Computed values

compound & case & functional & remark & EB, positive when bound, relative to interstitial F 5.8 Å deep in amorphous In₂O₃, EF = E_VBM of amorphous In₂O₃ [eV] & binding energy of F relative to interstitial F at 5.8 Å into the amorphous In₂O₃, positive for bound, EF at the a-In₂O₃ midgap [eV] & binding energy of F relative to interstitial F at 5.8 Å into the amorphous In₂O₃, positive for bound, EF at the a-In₂O₃ CBM [eV] \\
\hline
F-decorated O vacancy near the interface of amorphous HfO₂ on amorphous In₂O₃ & within non-crystalline In₂O₃, 1.3 Å from interface no. 1 & HSE06 & one site in one model; a nearby site is lower; a lower state of another sort isn't counted; a lower structure may be missing; not checked against measurements & -1.56 & 0.48 & 1.09 \\